Computed values

PBEsol on rescaled r2SCAN geometries gives a free-standing 0.68 nm thick (110) film of MoSi2 in I4/mmm (3 atomic layers, with 5.6 Cl atoms/nm² adsorbed in an ordered layer on the top face, 300 K, current along [1-10]) (remark: not checked against measurements) a ballistic Landauer conductance per unit width at μ − E_F = -0.2 eV of 2.93 G₀/nm, a ballistic Landauer conductance per unit width at μ − E_F = -0.1 eV of 4.46 G₀/nm, a ballistic Landauer conductance per unit width at μ − E_F = +0.1 eV of 4.94 G₀/nm and a ballistic Landauer conductance per unit width at μ − E_F = +0.2 eV of 4.86 G₀/nm.

rev-vdW-DF2 gives an adsorbed Rh monomer on clean θ-TaN(0001) (Ta-terminated) (remark: the same calculation in r2SCAN+rVV10 missed its lab check on barriers) an activation energy for adatom hopping along the easiest direction of 0.465 eV.

r2SCAN gives wolfram in Im-3m (under a constant hydrostatic pressure of 8 GPa, in tension along [111], other stresses relaxed, stress and strain counted from the hydrostatic state) a min. phonon freq. (22.5% tensile strain, small-supercell q-points, excl. Γ acoustic modes, imaginary if < 0) of 2.38 THz.

ωB97X-D3(BJ) predicts that gaseous ReH2⁻ (quintet, anion of: rhenium dihydride) has a distance from central Re to ligand H of 1.794 Å and a ∠H–Re–H of 180 degrees.